DFT results

formula  space group  case  method  remark  result
diamond cubic Si  Fd-3m  F_i–V_Si, charge 0, spin 1/2, about Cs symmetry, nucleus: F with 1 Si at 1.64 Å, part of the defect, 2.88 Å from the atom with the most spin  hybrid DFT (HSE06)  in a test radical the isotropic part was over 25% off the all-electron value  a_iso(¹⁹F) 129 MHz; axial component b of the fluorine-19 hyperfine interaction (A∥ = a_iso + 2b) 18.0 MHz
InGaZnO4  P2/m  interstitial F, Ga and Zn ordered in rows, charge +2, spin 3/2, about Cs symmetry, nucleus: F with 1 Ga at 1.92 Å and 2 Zn at 1.99 to 2.00 Å, part of the defect, 4.45 Å from the atom with the most spin  DD-PBE0 on HSE06 geometries  -  a_iso(¹⁹F) 16.8 MHz; axial component b of the fluorine-19 hyperfine interaction (A∥ = a_iso + 2b) -13.9 MHz; spin-up minus spin-down electron count in the atom's Voronoi cell 0.035 electrons
alpha-quartz SiO2  -  H_i–F_i, charge +1, spin 1/2, about C1 symmetry, nucleus: F with 1 Si at 1.63 Å, part of the defect, 2.08 Å from the atom with the most spin  PBEsol on HSE06 geometries  HSE06, which gave the structure, may spread the hole too far; in a test radical the isotropic part was over 25% off the all-electron value  a_iso(¹⁹F) 120 MHz; axial component b of the fluorine-19 hyperfine interaction (A∥ = a_iso + 2b) 302 MHz
theta-Al2O3  -  F_O defect, charge 0, spin 1/2, on the O site with 3 Al at a mean 1.79 Å, about Cs symmetry, nucleus: F with 3 Al at 1.81 to 1.98 Å, part of the defect, 1.97 Å from the atom with the most spin  hybrid DFT (HSE06)  this charge is never the stable one; in a test radical the isotropic part was over 25% off the all-electron value  a_iso(¹⁹F) 1728 MHz; axial component b of the fluorine-19 hyperfine interaction (A∥ = a_iso + 2b) 114 MHz
4H-SiC  P63mc  F_C–B_C, 4H polytype, charge +1, spin 1/2, on the quasi-cubic site of C and the quasi-cubic site of C, about C1 symmetry, nucleus: F with 2 Si at 1.84 to 1.86 Å, part of the defect, 2.54 Å from the atom with the most spin  r2SCAN on HSE06 geometries  this charge is never the stable one; in a test radical the isotropic part was over 25% off the all-electron value  a_iso(¹⁹F) 1478 MHz; axial component b of the fluorine-19 hyperfine interaction (A∥ = a_iso + 2b) 60.4 MHz
beta-Ga2O3  -  V_Ga–F_O, charge -1, spin 1/2, on the Ga site with 4 O at a mean 1.84 Å and the O site with 3 Ga at a mean 1.91 Å, about Cs symmetry, nucleus: F with 2 Ga at 1.95 to 1.96 Å, part of the defect, 6.31 Å from the atom with the most spin  DD-PBE0 on HSE06 geometries  -  a_iso(¹⁹F) 0.29 MHz; axial component b of the fluorine-19 hyperfine interaction (A∥ = a_iso + 2b) -0.22 MHz; spin-up minus spin-down electron count in the atom's Voronoi cell 0.000 electrons
ferroelectric orthorhombic HfO2  -  F_O defect, charge 0, spin 1/2, on the O site with 3 Hf at a mean 2.10 Å, about C1 symmetry, nucleus: F with 3 Hf at 2.19 to 2.28 Å and 1 O at 2.49 Å, part of the defect, 2.19 Å from the atom with the most spin  hybrid DFT (HSE06)  this charge is never the stable one; the electron may be partly the host's own; in a test radical the isotropic part was over 25% off the all-electron value  a_iso(¹⁹F) -4.29 MHz; axial component b of the fluorine-19 hyperfine interaction (A∥ = a_iso + 2b) 3.28 MHz
wurtzite GaN  P63mc  O on N's site next to interstitial F, charge +1, spin 1/2, about C1 symmetry, nucleus: F with 1 Ga at 1.84 Å, part of the defect, 2.18 Å from the atom with the most spin  PBEsol on HSE06 geometries  this charge is never the stable one; in a test radical the isotropic part was over 25% off the all-electron value  a_iso(¹⁹F) 244 MHz; axial component b of the fluorine-19 hyperfine interaction (A∥ = a_iso + 2b) 134 MHz
baddeleyite (ZrO2)  -  V_O–F_O, charge 0, spin 1/2, on the O site with 4 Zr at a mean 2.21 Å and the O site with 3 Zr at a mean 2.09 Å, about C1 symmetry, nucleus: F with 3 Zr at 2.14 to 2.27 Å, part of the defect, 2.23 Å from the atom with the most spin  hybrid DFT (HSE06)  in a test radical the isotropic part was over 25% off the all-electron value  a_iso(¹⁹F) 15.2 MHz; axial component b of the fluorine-19 hyperfine interaction (A∥ = a_iso + 2b) 19.9 MHz